Within HSE06, an interstitial W atom in zircon (ZrSiO4) is found to have a minimum W–O interatomic distance in charge state +4 of 1.76 Å.